Simulation summary

Task: estimate the r2SCAN meta-GGA result for intermetallic TiVRe2 (space group Fm-3m).
Answer: formation enthalpy -0.5 eV atom⁻¹

Q: What does r2SCAN+U give for BeTiBO4 (space group Aea2)?
A: The volume is 9 Å³/atom.

Task: estimate the DFT (PBEsol) result for intermetallic Li2La2Pr4Ga (space group I4/mmm).
Answer: formation enthalpy -0.1 eV atom⁻¹

Q: What does r2SCAN+rVV10 give for the (012) surface of WTc2H (space group Immm)?
A: The surface energy σ is 3.0 J m-2.

Q: What does r2SCAN meta-GGA give for Ge2AsO6 (space group P4_2/mnm)?
A: The magnetic moment per atom is 0.0 μB/atom.

Q: What does DFT (PBEsol) give for the iron telluride Fe3Te (space group P4/nmm)?
A: The calculated bandgap energy is 0.0 eV.

Task: estimate the a learned potential, Reuss's bound at 300 K, on a structure that the potential relaxed and DFT didn't result for the scandium gallium sulfide ScGa3S6 (space group P-31c).
Answer: bulk modulus in the Reuss approximation at 300 K computed with a machine-learned force field 14.8 GPa

Q: What does Boltzmann equation in r2SCAN+U, with Mn's mass set to 207 give for the cadmium nickel manganese oxide Cd2NiMnO4 (space group P2/c) (temperature: 300, mass of: Mn, mass: 207.0) (remark: without scattering by spins)?
A: The κph along b (300 K, Peierls–Boltzmann equation, r²SCAN+U, mass substitution on one element) is 4.69 W/(m K) and the κL along c at 300 K (r2SCAN+U BTE, modified mass for one element) is 5.00 W/(m K).

Task: estimate the r2SCAN meta-GGA result for the scandium iridium selenide ScIrSe3 (space group Pnma).
Answer: volume 20 Å³/atom

Q: What does r2SCAN meta-GGA give for W2GeSi3 (space group P4mm)?
A: The formation enthalpy is -0.2 eV atom⁻¹.

Task: estimate the r2SCAN meta-GGA result for TiNbN4 (space group Cmcm).
Answer: magnetic moment per atom 0.0 μB/atom

Q: What does HSE06 hybrid DFT give for Ga7AlSb4As4 (space group Pm)?
A: The calculated direct gap Eg^dir is 0.62 eV.

Q: What does r2SCAN meta-GGA give for ScCu7As (space group P4/nmm) (spin-orbit: if heavy)?
A: The 300 K resistivity of 8-nm-wide square nanowires from r2SCAN, corrected for spin-orbit interaction where applicable is 23.4 micro-ohm cm.

Q: What does r2SCAN+rVV10 give for CaZnNI (space group Pbca)?
A: The volume is 24 Å³/atom.

Q: What does r2SCAN, from the optical spectrum give for TiSCl (space group Pmmn) (wavelength: 633, thickness: 10)?
A: The Drude plasma energy ħω_p is 3.65 eV.

Q: What does r2SCAN meta-GGA give for the bismuth titanium oxide Bi2TiO5 (space group Cmc2_1)?
A: The volume is 16 Å³/atom.

Q: What does HSE06 hybrid DFT give for the potassium molybdenum oxide KMo2O4 (space group P-1)?
A: The calculated direct gap Eg^dir is 1.06 eV, the crystal density is 5.25 g/cm^3 and the decomposition energy ΔEd (compound minus competing phases) is 5 meV/atom.

Q: What does r2SCAN meta-GGA give for CaBeB2O5 (space group C2)?
A: The total (electronic + ionic) dielectric constant is 9.

Q: What does r2SCAN meta-GGA give for the (103) surface of Re2Al (space group I4/mmm)?
A: The surface energy σ is 2.9 J m-2.

Q: What does r2SCAN+rVV10 give for the (0001) face of lithium yttrium cadmium telluride LiYCd2Te4 (space group P-3m1)?
A: The VBM depth below vacuum is 4.6 eV.

Task: estimate the HSE06+D3 result for intermetallic CaMg2Bi2 (space group R-3m).
Answer: calculated direct gap Eg^dir 0.99 eV, crystal density 5.79 g/cm^3 and decomposition energy ΔEd (compound minus competing phases) 104 meV/atom
In the lab, CaMg2Bi2 (Al2CaSi2 type, P-3m1) shows a density of 5.8 g/cm³ (direct density measurement).

Task: estimate the r2SCAN meta-GGA result for the lanthanum bismuth hafnium oxide La2BiHfO4 (space group P4/mmm).
Answer: elastic shear modulus 48 GPa and Young's modulus of elasticity 125 GPa

Q: What does r2SCAN meta-GGA give for the zirconium vanadium oxide ZrV2O7 (space group R-3)?
A: The crystal density is 2.61 g/cm^3, the decomposition energy ΔEd (compound minus competing phases) is -35 meV/atom and the crystal binding energy relative to isolated atoms is 6.38 eV atom⁻¹.
Experiment gives ZrV2O7 (cubic, Pa-3) a density of 3.0223 g/cm³ (ceramic, 300 K, XRD Rietveld refinement).

Q: What does HSE06 hybrid DFT give for In2TeO6 (space group P321)?
A: The magnetic moment per atom is 0.0 μB/atom.

Q: What does HSE06 hybrid DFT give for CaScTaNbO3N3 (space group R3) (remark: without LO-TO splitting)?
A: The ω_max(Γ) is 944 cm^-1.

Q: What does r2SCAN meta-GGA give for Li3MgZrNb3W4O24 (space group R3)?
A: The elastic shear modulus is 53 GPa and the Young's modulus of elasticity is 135 GPa.

Q: What does r2SCAN+rVV10 give for Sr4Be6AlSi (space group P-6m2)?
A: The largest atom-resolved magnetic moment is 0.10 μB, the saturation magnetisation μ_0M_s is 0.00 T, the absolute value of the spin polarization at EF is 0.00 % and the energy advantage of parallel spin alignment over the best alternative arrangement is -9 meV per magnetic atom.

Q: What does r2SCAN+U give for the aluminum chromium rhodium oxide AlCr3RhO12 (space group R-3)?
A: The magnetic moment per atom is 0.0 μB/atom.

Task: estimate the r2SCAN meta-GGA result for the (112) face of intermetallic HfCoAl2 (space group Cmcm) (spin-unpolarized).
Answer: surface energy σ 2.1 J m-2

Task: estimate the r2SCAN meta-GGA result for LaP3N6 (space group Pa-3).
Answer: crystal density 4.10 g/cm^3, decomposition energy ΔEd (compound minus competing phases) 13 meV/atom and crystal binding energy relative to isolated atoms 5.19 eV atom⁻¹

Q: What does DD-r2SCANH with spin-orbit coupling give for GeS2 (space group P4_2/nmc)?
A: The excess of the smallest direct bandgap over the fundamental bandgap at the DD-r2SCANH level is 0.16 eV.

Task: estimate the r2SCAN meta-GGA result for the magnesium zirconium oxide Mg4Zr13O30 (space group P1).
Answer: ion-clamped dielectric constant (r²SCAN) 4.48